Simulation summary

Formula & Symmetry & Case & Method & Remark & Result \\
\hline
cubic GaAs & - & defect pair of a H interstitial defect and an O atom occupying an As lattice site & HSE06 & - & charge-state transition level (+2/0) referenced to the VBM 0.38 eV; charge-state transition level (+2/0) under the CBM 0.96 eV \\
cubic ordered GaSb$_{0.125}$As$_{0.875}$ & F$\bar{4}$3m & (100) surface plane, top layer half a plane of Ga, then SbAs$_{3}$, from the bulk band edges & r2SCAN & - & electron affinity (EA) 4.1 eV \\
zinc-blende InP & - & migration of the Li interstitial, q = +1 & r2SCAN & - & migration energy barrier for 3D percolation 0.62 eV \\
monoclinic ordered Ge$_{0.3125}$Si$_{0.6875}$ & Cm & (112) surface plane, top layer Ge$_{3}$Si$_{5}$, then Ge$_{2}$Si$_{6}$ and, on the other side, top layer Ge$_{2}$Si$_{6}$, then Ge$_{3}$Si$_{5}$ & r2SCAN & - & mean surface energy γ 1.49 J/m²; average isotropic surface stress (positive = tensile) 0.4 N/m \\
diamond-cubic C & - & migration of the F interstitial, q = +1 & RPA+ on r2SCAN's orbitals & The program warned of excitonic_instability at the lowest form or on the highest hop, so an electronic state may not be the lowest; At the highest saddle the closed shell isn't the lowest electronic state; If the spin changes on the way, to 2 unpaired electrons, the barrier in HSE06 could be as low as 4.49 eV; r2SCAN's gap at that k-point is only 0.18 eV in one structure, and the RPA is unsure at small gaps; not checked against measurements & migration energy barrier for 3D percolation 4.34 eV \\
Ge2P2S6 & Pc & Cl on S's site, site 2a at 0.48 0.45 0.28, in the growth that favours it most & r2SCAN+rVV10 with HSE06 band edges & - & formation energy at the VBM for charge state +1 -0.29 eV; formation energy at the VBM for charge state -1 2.33 eV \\
rhombohedral Y$_{3}$AlO$_{6}$ & R$\bar{3}$ & (21$\bar{3}$4) surface plane, top layer Y$_{2}$O$_{3}$, then YO$_{3}$ & r2SCAN & - & offset of occupied surface levels above the VB edge 0.76 eV; E$_{CBM}$ − E$_{SS}$ (lowest unoccupied surface state) 1.45 eV; direction-averaged surface stress (tensile positive) 0.2 N/m \\
10H-SiC & P3m1 & B atom occupying a C lattice site, site 1a at 0 0 0.48 & r2SCAN with HSE06 band edges & - & no-phonon line energy for electron trapping by the defect in charge state 0 1.81 eV; reorganization energy for electron capture by the q = 0 defect 0.35 eV; average phonon energy for electron capture in charge state 0 96 meV; S (Huang–Rhys, lower bound) for e⁻ capture at q = 0 3.6; classical barrier for electron capture by multiphonon emission at a center of charge 0 1.56 eV; luminescence peak if a centre of charge 0 captures an electron radiatively 1.47 eV \\
rhombohedral ordered Cd$_{0.8}$Zn$_{0.2}$O & R3m & (11$\bar{2}$0) surface plane, top layer Cd$_{4}$ZnO$_{5}$, then Cd$_{4}$ZnO$_{5}$, from the bulk band edges & HSE06 & - & ionization potential 6.4 eV \\
Cu2HgSnTe3S & Cm & Cu/Hg site exchange, charge: 0 & r2SCAN+rVV10 & - & close anti-site pair energy 0.14 eV \\
orthorhombic ZnTa$_{2}$O$_{6}$ & - & Ti atom occupying a Ta lattice site, site 4c at 0 0.78 0.25 & HSE06 & - & charge-state transition level (−1/−2) referenced to the VBM 3.82 eV; charge-state transition level (−1/−2) under the CBM 0.83 eV \\
orthopyroxene MgGeO$_{3}$ & - & H interstitial defect & r2SCAN with HSE06 band edges & - & charge-state transition level (+1/−1) referenced to the VBM 4.22 eV; charge-state transition level (+1/−1) under the CBM 0.77 eV \\